First-principles data

According to r2SCAN+D3(BJ), a 2D sheet of Sb4SSeTe4 (Cm) (1L) has a hole effective mass m_h* harmonically averaged over directions of 0.289 m_0.